Task: estimate the r2SCAN+U result for CaPuCl6 [R-3, rhombohedral].
Answer: ΔHf -2.3 eV per atom